formula, space group, case, method, remark, weakest principal silicon-29 hyperfine coupling [MHz], ²⁹Si principal hyperfine coupling constant (intermediate in magnitude) [MHz], ²⁹Si HF tensor principal value Aii (largest in magnitude) [MHz]
diamond cubic silicon, Fd-3m, "pair made of a substitutional As dopant and a substitutional S dopant, charge 0, spin 1/2, about Cs symmetry, nucleus: Si with 4 Si at 2.35 to 2.36 Å, 3.84 Å from the atom with the most spin, mean of 2 alike", HSE, the cell is far too small for this state; the isotropic part lacks core polarization, -19.0, -19.1, -21.1